Compound, Space group, Theory, Result
Ta2Mn3Sn intermetallic, "P6_3/mmc, no. 194", DFT-r2SCAN, abs(CQ) for Mn 20.5 MHz; highest Mn NQR frequency 6.00 MHz; electric field gradient Vzz at Sn -6.91 ×10²¹ V/m²; Sn quadrupolar asymmetry parameter ηQ 0.91
Sr2GaAlTe5 (strontium gallium aluminum telluride), "Cmc2_1, no. 36", r2SCAN+rVV10, abs(CQ) for Al 1.95 MHz; highest Al NQR frequency 0.539 MHz